First-principles data

| formula | symmetry | functional | result | expt. |
|---|---|---|---|---|
| Ba2FeAs2O6 | C2/m | r2SCAN+U shifted to the HSE06 gap | long-wavelength refractive index 1.90; electronic dielectric constant 3.60; n(589 nm) 1.95; optical anisotropy Δn in the long-wavelength limit 0.062; birefringence Δn at 589 nm 0.074; Abbe value 21 | - |
| C14H12N4O3S | P21 | r2SCAN+rVV10 shifted to the HSE06 gap | long-wavelength refractive index 1.88; electronic dielectric constant 3.53; n(589 nm) 1.95; optical anisotropy Δn in the long-wavelength limit 0.440; birefringence Δn at 589 nm 0.509; Abbe value 14 | - |
| triclinic C₁₄H₁₅FO₃S | P1̄, no. 2 | r2SCAN+rVV10 shifted to the HSE06 gap | long-wavelength refractive index 1.72; electronic dielectric constant 2.97; n(589 nm) 1.76; optical anisotropy Δn in the long-wavelength limit 0.233; birefringence Δn at 589 nm 0.275; Abbe value 23 | - |
| monoclinic Ba₅Cr₅O₁₄ | C2/m, no. 12 | r2SCAN+U shifted to the HSE06 gap | long-wavelength refractive index 2.08; electronic dielectric constant 4.34; n(589 nm) 2.33; optical anisotropy Δn in the long-wavelength limit 0.181; birefringence Δn at 589 nm 0.644; threshold energy for direct absorption of 1 per micrometer 2.00 eV | - |
| monoclinic Na₂CaPuCl₈ | P2/m, no. 10 | r2SCAN+rVV10 shifted to the HSE06 gap | long-wavelength refractive index 1.76; electronic dielectric constant 3.10; n(589 nm) 1.86; optical anisotropy Δn in the long-wavelength limit 0.065; birefringence Δn at 589 nm 0.079; threshold energy for direct absorption of 1 per micrometer 2.20 eV | - |
| hexagonal AcHSe | P6₃/mmc, no. 194 | r2SCAN shifted to the HSE06 gap | long-wavelength refractive index 2.48; electronic dielectric constant 6.15; n(589 nm) 2.61; optical anisotropy Δn in the long-wavelength limit 0.016; birefringence Δn at 589 nm 0.016; Abbe value 16 | - |
| ThV2O6(SeO3) | Pbcm | r2SCAN shifted to the HSE06 gap | long-wavelength refractive index 2.11; electronic dielectric constant 4.47; n(589 nm) 2.18; optical anisotropy Δn in the long-wavelength limit 0.095; birefringence Δn at 589 nm 0.102; Abbe value 21 | - |
| rhombohedral CaMgSc₄O₈ | R3m, no. 160 | r2SCAN shifted to the HSE06 gap | long-wavelength refractive index 1.89; electronic dielectric constant 3.56; n(589 nm) 1.92; optical anisotropy Δn in the long-wavelength limit 0.034; birefringence Δn at 589 nm 0.037; Abbe value 41 | - |
| monoclinic Ca₂MgPuO₆ | P2₁/c, no. 14 | r2SCAN shifted to the HSE06 gap | long-wavelength refractive index 2.04; electronic dielectric constant 4.16; n(589 nm) 2.11; optical anisotropy Δn in the long-wavelength limit 0.042; birefringence Δn at 589 nm 0.057; threshold energy for direct absorption of 1 per micrometer 2.67 eV | - |
| rhombohedral AcAgSeS | R3̄m, no. 166 | r2SCAN+rVV10 shifted to the HSE06 gap | long-wavelength refractive index 2.55; electronic dielectric constant 6.51; n(589 nm) 2.78; optical anisotropy Δn in the long-wavelength limit 0.058; birefringence Δn at 589 nm 0.102; threshold energy for direct absorption of 1 per micrometer 2.40 eV | - |
| orthorhombic Ba₃Pb₂(BO₃)₃Br | C222₁, no. 20 | r2SCAN shifted to the HSE06 gap | long-wavelength refractive index 1.93; electronic dielectric constant 3.71; n(589 nm) 1.97; optical anisotropy Δn in the long-wavelength limit 0.008; birefringence Δn at 589 nm 0.010; Abbe value 28 | - |
| tetragonal Na₂Li₂SeS | P4mm, no. 99 | r2SCAN shifted to the HSE06 gap | long-wavelength refractive index 2.00; electronic dielectric constant 3.98; n(589 nm) 2.07; optical anisotropy Δn in the long-wavelength limit 0.017; birefringence Δn at 589 nm 0.019; Abbe value 18 | - |
| triclinic C₁₈H₁₆O₄S₂ | P1̄, no. 2 | r2SCAN+rVV10 shifted to the HSE06 gap | long-wavelength refractive index 2.03; electronic dielectric constant 4.13; n(589 nm) 2.65; optical anisotropy Δn in the long-wavelength limit 0.755; birefringence Δn at 589 nm 1.988; threshold energy for direct absorption of 1 per micrometer 1.79 eV | - |
| Bi3B5O12 | Pnma | r2SCAN shifted to the HSE06 gap + spin-orbit coupling | long-wavelength refractive index 1.98; electronic dielectric constant 3.91; n(589 nm) 2.03; optical anisotropy Δn in the long-wavelength limit 0.081; birefringence Δn at 589 nm 0.089; Abbe value 28 | - |
| trigonal Ni₂IBr₃ | P3̄m1, no. 164 | r2SCAN+U+rVV10 shifted to the HSE06 gap | long-wavelength refractive index 2.17; electronic dielectric constant 4.70; n(589 nm) 2.28; optical anisotropy Δn in the long-wavelength limit 0.069; birefringence Δn at 589 nm 0.079; Abbe value 13 | - |
| monoclinic KPbB₅O₉ | P2₁/c, no. 14 | r2SCAN shifted to the HSE06 gap | long-wavelength refractive index 1.67; electronic dielectric constant 2.80; n(589 nm) 1.69; optical anisotropy Δn in the long-wavelength limit 0.036; birefringence Δn at 589 nm 0.038; Abbe value 49 | - |
| monoclinic Cs₂La₂PaS₆ | C2/m, no. 12 | r2SCAN+rVV10 shifted to the HSE06 gap | long-wavelength refractive index 2.07; electronic dielectric constant 4.30; n(589 nm) 2.42; optical anisotropy Δn in the long-wavelength limit 0.153; birefringence Δn at 589 nm 0.554; threshold energy for direct absorption of 1 per micrometer 2.05 eV | - |
| rhombohedral C₂₄H₃₁BN₉Tl | R3m, no. 160 | r2SCAN+rVV10 shifted to the HSE06 gap | long-wavelength refractive index 1.70; electronic dielectric constant 2.89; n(589 nm) 1.73; optical anisotropy Δn in the long-wavelength limit 0.007; birefringence Δn at 589 nm 0.004; Abbe value 33 | - |
| AgHgBrF2 | P21/m | r2SCAN+rVV10 shifted to the HSE06 gap | long-wavelength refractive index 2.04; electronic dielectric constant 4.18; n(589 nm) 2.18; optical anisotropy Δn in the long-wavelength limit 0.283; birefringence Δn at 589 nm 0.361; threshold energy for direct absorption of 1 per micrometer 2.02 eV | - |
| cubic Ca₄Ru₆O₁₉ | I23, no. 197 | r2SCAN shifted to the HSE06 gap | long-wavelength refractive index 2.85; electronic dielectric constant 8.13; n(589 nm) 3.73; threshold energy for direct absorption of 1 per micrometer 1.79 eV; computed optical absorption onset relative to E_g 0.01 eV; threshold energy for direct absorption of 10 per micrometer 2.00 eV | - |
| Mg2MnSnO6 | R3 | r2SCAN+U shifted to the HSE06 gap | long-wavelength refractive index 2.13; electronic dielectric constant 4.54; n(589 nm) 2.23; optical anisotropy Δn in the long-wavelength limit 0.005; birefringence Δn at 589 nm 0.010; Abbe value 15 | - |
| tetragonal Rb₂SnIBr₅ | I4mm, no. 107 | r2SCAN+rVV10 shifted to the HSE06 gap | long-wavelength refractive index 1.93; electronic dielectric constant 3.74; n(589 nm) 2.08; optical anisotropy Δn in the long-wavelength limit 0.060; birefringence Δn at 589 nm 0.223; threshold energy for direct absorption of 1 per micrometer 2.12 eV | - |
| monoclinic Sr₃Th₂HfP₆ | C2/m, no. 12 | r2SCAN+rVV10 shifted to the HSE06 gap | long-wavelength refractive index 3.49; electronic dielectric constant 12.2; n(589 nm) 3.58; optical anisotropy Δn in the long-wavelength limit 0.328; birefringence Δn at 589 nm 0.568; threshold energy for direct absorption of 1 per micrometer 1.04 eV | - |
| cubic Ca₆GeO₈ | Fm3̄m, no. 225 | r2SCAN shifted to the HSE06 gap | long-wavelength refractive index 1.79; electronic dielectric constant 3.22; n(589 nm) 1.82; Abbe value 40; threshold energy for direct absorption of 1 per micrometer 4.40 eV; computed optical absorption onset relative to E_g 0.03 eV | - |
| cubic LiSiB | F4̄3m, no. 216 | r2SCAN shifted to the HSE06 gap | long-wavelength refractive index 3.16; electronic dielectric constant 9.97; n(589 nm) 3.41; threshold energy for direct absorption of 1 per micrometer 3.13 eV; computed optical absorption onset relative to E_g 2.45 eV; threshold energy for direct absorption of 10 per micrometer 3.30 eV | - |
| tetragonal ThSiO₄ | I4₁/amd, no. 141 | r2SCAN shifted to the HSE06 gap | long-wavelength refractive index 1.81; electronic dielectric constant 3.26; n(589 nm) 1.83; optical anisotropy Δn in the long-wavelength limit 0.052; birefringence Δn at 589 nm 0.054; Abbe value 60 | refractive index = 1.8 (tetragonal, single value listed) |
| monoclinic Tl₃Pm₂HoSe₆ | C2/m, no. 12 | r2SCAN+rVV10 shifted to the HSE06 gap | long-wavelength refractive index 2.74; electronic dielectric constant 7.53; n(589 nm) 3.02; optical anisotropy Δn in the long-wavelength limit 0.065; birefringence Δn at 589 nm 0.084; threshold energy for direct absorption of 1 per micrometer 2.69 eV | - |
| cubic Fr₂KLaF₆ | Fm3̄m, no. 225 | r2SCAN shifted to the HSE06 gap | long-wavelength refractive index 1.51; electronic dielectric constant 2.28; n(589 nm) 1.52; Abbe value 79; threshold energy for direct absorption of 1 per micrometer 8.22 eV; computed optical absorption onset relative to E_g 0.43 eV | - |
| hexagonal CeYH₂Br₄ | P6̄m2, no. 187 | r2SCAN+rVV10 shifted to the HSE06 gap | long-wavelength refractive index 1.90; electronic dielectric constant 3.61; n(589 nm) 1.93; optical anisotropy Δn in the long-wavelength limit 0.068; birefringence Δn at 589 nm 0.077; Abbe value 42 | - |
| BiNiO3 | P-1 | r2SCAN+U shifted to the HSE06 gap | long-wavelength refractive index 2.64; electronic dielectric constant 6.98; n(589 nm) 3.22; optical anisotropy Δn in the long-wavelength limit 0.190; birefringence Δn at 589 nm 0.461; threshold energy for direct absorption of 1 per micrometer 1.83 eV | - |
| monoclinic Cs₃Rb₂PuO₆ | C2/m, no. 12 | r2SCAN shifted to the HSE06 gap | long-wavelength refractive index 1.91; electronic dielectric constant 3.64; n(589 nm) 1.98; optical anisotropy Δn in the long-wavelength limit 0.035; birefringence Δn at 589 nm 0.043; Abbe value 16 | - |
| Na2CuGaF7 | C2/c | r2SCAN shifted to the HSE06 gap | long-wavelength refractive index 1.40; electronic dielectric constant 1.97; n(589 nm) 1.41; optical anisotropy Δn in the long-wavelength limit 0.025; birefringence Δn at 589 nm 0.027; Abbe value 76 | - |